Simulation summary

Q: What does r2SCAN give for GeBi3SbTe7 (P3m1) (+3% biaxial strain in the (0001) plane)?
A: The calculated E_gap is 0.37 eV.